r2SCAN+U predicts that Li<sub>5</sub>Cu<sub>6</sub>(P<sub>2</sub>O<sub>7</sub>)<sub>4</sub> [P-1] has a shear modulus G of 44 GPa and an elastic modulus of 112 GPa.

r2SCAN+rVV10 predicts that CuHgTe<sub>2</sub> [I-42d] has a relative total energy ΔE in the α-NaFeO<sub>2</sub> structure of 75 meV per atom.

an optimally tuned hybrid (PBE-based, with a spin-orbit correction) gives PdSeS [P2<sub>1</sub>2<sub>1</sub>2<sub>1</sub>] a calculated difference between the minimum direct gap and the fundamental gap with the optimally tuned hybrid functional of 0.73 eV.

r²SCAN gives CaMg7Si8O24 [P1] a ΔH<sub>f</sub> of -3.1 eV/atom.

r²SCAN predicts that CsCl-type RhZn has a volume per atom of 13 Å3/atom.

rev-vdW-DF2 predicts that BiScSe3 [Pnma] has a ΔH<sub>f</sub> of -1.0 eV/atom.

r²SCAN predicts that Fe<sub>3</sub>Co<sub>4</sub> [I4/mmm] has a bulk modulus B of 203 GPa.

r²SCAN predicts that PbAl2O5 [Cmcm] has a net spin moment of 0.0 μB per atom.

r²SCAN predicts that Ca<sub>2</sub>Pt<sub>6</sub>Si<sub>3</sub> [P-62m] has a volumetric mass density of 11.48 g/cm3, a formation energy with respect to competing phases of 71 meV per atom, a cohesive energy of 5.69 eV/atom and an electronic DOS g(E<sub>F</sub>) of 0.33 per eV per atom.

r²SCAN predicts that a Hg<sub>3</sub>BeS<sub>4</sub>(102) slab [I-42m] has a specific surface energy of 0.3 J m-2.

r²SCAN predicts that HfCoSi<sub>3</sub> [Cmmm] has a shear modulus G of 100 GPa and an elastic modulus of 251 GPa.

LDA gives NiAs-type TiS a shear modulus G of 106 GPa and an elastic modulus of 262 GPa.

GGA-PBEsol predicts that a ThSi(010) slab [Pnma] has an electron work function of 3.1 eV.

r2SCAN+rVV10 gives Na<sub>3</sub>InCl<sub>6</sub> [P-31c] a volumetric mass density of 2.65 g/cm3, a formation energy with respect to competing phases of -5 meV per atom and a cohesive energy of 3.27 eV/atom.

r²SCAN predicts that Rb<sub>2</sub>Na(CO<sub>3</sub>)F [C2] has a volume per atom of 16 Å3/atom.

r²SCAN gives Sc<sub>2</sub>Pt<sub>5</sub>Al [Pbam] a volumetric mass density of 14.34 g/cm3, a formation energy with respect to competing phases of 3 meV per atom, a cohesive energy of 6.21 eV/atom and an electronic DOS g(E<sub>F</sub>) of 0.58 per eV per atom.

r²SCAN gives the (001) surface of Hf2Zn3 [Cmcm] a specific surface energy of 1.8 J m-2.

r2SCAN+rVV10 gives a SiTe(01-12) slab [R3m] a specific surface energy of 0.4 J m-2.

r²SCAN gives the (100) surface of YPd4Au3 [Pmma] a specific surface energy of 1.2 J m-2.

HSE gives chalcopyrite CuGaTe<sub>2</sub> a calculated smallest direct band-gap energy E<sub>g</sub>,dir of 1.39 eV. Experiment gives it a band gap of 1.23 eV (chalcopyrite).

r²SCAN predicts that the (130) surface of Ti3IrO [Cmcm] has a specific surface energy of 1.9 J m-2.

r2SCAN+rVV10 gives La<sub>8</sub>CdSn<sub>5</sub> [I-4] a volumetric mass density of 6.45 g/cm3, a formation energy with respect to competing phases of 42 meV per atom, a cohesive energy of 4.52 eV/atom and an electronic DOS g(E<sub>F</sub>) of 0.66 per eV per atom.

r²SCAN predicts that Ni<sub>5</sub>InAs [P4/mmm] has a net spin moment of 0.0 μB per atom.

G0W0@HSE06 gives Ga2Al4O9 [C2/m] (start: HSE06) a minimum direct G0W0 band gap (HSE06 starting point) of 7.30 eV and a G0W0 offset of the lowest direct gap above the band gap (HSE06 starting point) of 0.06 eV.

HSE predicts that BaMg3TiN4 [Cm] has a calculated smallest direct band-gap energy E<sub>g</sub>,dir of 3.63 eV.

r²SCAN gives Fe<sub>17</sub>Ni<sub>12</sub> [I-43m] a volumetric mass density of 8.23 g/cm3, a formation energy with respect to competing phases of 78 meV per atom, a cohesive energy of 4.67 eV/atom and an electronic DOS g(E<sub>F</sub>) of 0.72 per eV per atom.

HSE gives Zn<sub>2</sub>SnS<sub>4</sub> [I-4] a calculated smallest direct band-gap energy E<sub>g</sub>,dir of 2.58 eV.

r2SCAN+U gives CuRu3O12 [R3c] (remark: the magnetic order is undecided) a maximum local magnetic moment of 0.15 Bohr magnetons and a saturation magnetization of 0.04 T.

r²SCAN predicts that Nb<sub>2</sub>SnC MAX phase [P6<sub>3</sub>/mmc] has a bulk modulus B of 171 GPa. As measured, it has a bulk modulus of 180 GPa (MAX phase).

GGA-PBEsol gives Fe<sub>3</sub>Al<sub>2</sub>Ge<sub>4</sub> [Cmcm] a volumetric mass density of 7.08 g/cm3, a formation energy with respect to competing phases of 39 meV per atom and an electronic DOS g(E<sub>F</sub>) of 0.47 per eV per atom.

AMSET (on r2SCAN's bands) gives MgZrN<sub>2</sub> [I4<sub>1</sub>/amd] (light: sun, lifetime: 1, gap: HSE06, bands: semilocal) an electron drift mobility in the PV cell of 461.7 cm²/Vs and a μ<sub>p</sub> in the cell of 121.0 cm²/Vs.

r²SCAN predicts that a Cu<sub>3</sub>AsSe<sub>4</sub>(110) slab [Pmn2<sub>1</sub>] has an electron work function of 5.5 eV.